Simulation summary

| Crystal | Space group | Method | Result |
|---|---|---|---|
| Zr₁₁VO₂₄ | Pmm2, orthorhombic | r2SCAN+U | hydrostatic pressure coefficient of the energy gap -6.1 meV/GPa; calculated volume deformation potential of the band gap a_V 1.13 eV; bulk modulus of elasticity 185 GPa |
| C2H12Cl4N4O2OsS2 | P-4 | r2SCAN+rVV10 | hydrostatic pressure coefficient of the energy gap -43.0 meV/GPa; calculated volume deformation potential of the band gap a_V 0.78 eV; calculated volume deformation potential of the minimum direct band gap 0.68 eV; volume dependence of the magnetic moment, ∂ln m/∂ln V 0.22; bulk modulus of elasticity 18.2 GPa |
| kuznetsovite (Hg₃(AsO₄)Cl) | - | r²SCAN | hydrostatic pressure coefficient of the energy gap 40.1 meV/GPa; calculated volume deformation potential of the band gap a_V -2.44 eV; calculated volume deformation potential of the minimum direct band gap -2.64 eV; bulk modulus of elasticity 60.8 GPa |
| ThP₂S₆ | P4₂/m, tetragonal | r2SCAN+rVV10 | hydrostatic pressure coefficient of the energy gap 36.1 meV/GPa; calculated volume deformation potential of the band gap a_V -0.75 eV; calculated volume deformation potential of the minimum direct band gap -1.45 eV; bulk modulus of elasticity 20.9 GPa |